Simulation summary

[HISS] cubic perovskite SrRuO₃: theoretical bandgap energy = 0.0 eV [measured: SrRuO3 (phase not stated): band gap = 0 eV (metallic, no gap)]
[DFT (LDA)] NbTi₃O₈ [Pmm2], Cl(O) (site 2 of 6), 1 in 16 (remark: doubtful: it includes the strain energy of another functional's geometry): substitutional energy = 2.6 eV
[SOGGA] InSb [Cmcm], Ga(In) (site 1 of 2), 16.7% Ga: density of states within about 0.4 eV of the Fermi energy = 0.415 states/eV per atom
[DFT (r2SCAN)] ordered TiTa₀.₇₅Nb₀.₂₅C₂ [P1̄], S(C) (site 4 of 4), 1 in 16: density of states within about 0.4 eV of the Fermi energy = 0.314 states/eV per atom
[DFT (r2SCAN)] In₅AlP₃As₃ [P1], neutral V(P) (site 3 of 3), 24-atom cell: mean radial shift ⟨Δr⟩ of the defect's first neighbours (negative if inward) = -0.124 Å, maximum host-atom displacement = 0.616 Å
[DFT (LDA)] L12 PtNi3 [Pm-3m], (111) surface, 6.2 Å film: surface formation energy = 2.3 J/m²
[DFT-PBEsol] CoGaB2O6 [R-3], Cd substituting for Ga, 1 in 4: substitutional energy = 3.0 eV
[DFT (LDA)] Sr2CaPt7Al2 [R-3m], Cd substituting for Al, 25% Cd: density of states within about 0.4 eV of the Fermi energy = 0.446 states/eV per atom